First-principles data

Crystal & System & Functional & Remark & Result \\
\hline
H-terminated Si(111) with one H per top-layer Si atom & etch step (*Si)GeCl3 + H(g) → *Si• + GeHCl3(g) (H• breaking the last Ge-Si back bond, from the Ge side), periodic surface cell, 1.15 nm² in area & r²SCAN+rVV10 & not checked against measurements & adsorption energy of the reactant in the initial state, negative when bound -0.05 eV; energy of the separated products relative to the separated reactants -0.55 eV \\
(001)-oriented silicon with a chemisorbed hydrogen adlayer (2×1 reconstruction) & reaction GeCl2(g) + H* → GeHCl2* (insertion in a surface bond) at a surface Ge atom next to Ge, simulation box cross-sectional area: 2.36 nm2 & rev-vdW-DF2//r²SCAN+rVV10 & not checked against measurements & pre-reaction adsorption energy (negative = energetically favorable) -0.61 eV; ΔE from reactants at infinite separation to product -0.88 eV \\
β-ZrF$_4$(100) surface & ligand transfer F* + SiHCl(CH3)2 → Cl* + SiHF(CH3)2, which hands Cl to a top Zr atom (originally bonded to 6 F), periodic surface cell, 1.54 nm² in area & RPBE//r²SCAN+rVV10 & not checked against measurements & adsorption energy of the reactant in the initial state, negative when bound 0.31 eV; energy of the separated products relative to the separated reactants 0.06 eV; ΔE from separated reactants to adsorbed products, prior to desorption 0.38 eV; desorption energy of the volatile product -0.33 eV \\
(101) face of low cristobalite (SiO$_2$) bearing 4.9 F atoms per nm² & etch step (*O)3SiF + COF2(g) → (*O)2SiF2 + *OCOF (COF2 breaking the Si-O back bond), simulation box with 1.63 nm² in-plane area & rev-vdW-DF2//r²SCAN+rVV10 & not checked against measurements & energy of adsorption before reaction (negative = favourable) -0.24 eV; energy of the product state with respect to the non-interacting reactants 0.34 eV; product energy relative to the separated reactants at the best site found 0.28 eV \\